Computed values

Task: estimate the r2SCAN-L result for AgCuAsO₄ (I-4, tetragonal) (applied [100]–[001] shear of +3%).
Answer: theoretical band gap 0.25 eV

Q: What does PBE0-1/3 give for Cu2S3 (Fdd2) (on the lattice of Ag2S3)?
A: The theoretical band gap is 3.35 eV.

Q: What does DFT-HSE06 give for GeSb2S2Te2 (R3m) (+1.2% shear strain between [11-20] and [0001]) (remark: doubtful: the gap is so narrow that the bands may be crossed or inverted)?
A: The theoretical band gap is 0.14 eV.

Q: What does DFT-PBEsol give for Be₄CdS₅ (I-4m2, tetragonal)?
A: The theoretical band gap is 2.64 eV.